{"compound": "CH3CHOH adsorbed on Mo(110) precovered with 2.3 acac per nm²", "system": "1.75 nm² cell, acac: acetylacetonate", "method": "rev-vdW-DF2", "remark": "the layer has a lower arrangement that the search missed", "O-H bond length of the adsorbed species [Å]": 0.98}